Simulation summary

HSE06 on r²SCAN geometries gives a Ga atom (bonded to 4 O; 3.76 Å from the defect) at interstitial H (charge -1; as H on metal; nearest metals In at 1.8 Å, In at 1.9 Å, Zn at 2.8 Å, Zn at 3.0 Å and Zn at 3.3 Å) in amorphous InGaZnO4 of low density (5.24 g/cm³) (remark: such values missed their lab check; a learned potential made the glass; usually not the lowest form at this charge; includes a lasting rearrangement of the glass) a ⁷¹Ga C_Q of 17.8 MHz.